First-principles data

Compound	Space group	Functional	Remark	Formation energy referenced to the P21/m phases of K2S2O5 and Na2S2O5 [meV per atom]
KNaS2O5	P21/m	r²SCAN	doubtful: the cell and its end members may not have kept one structure	27.82
KNa3S4O10	Pm	BLYP	doubtful: it includes the strain energy of another functional's geometry	6.042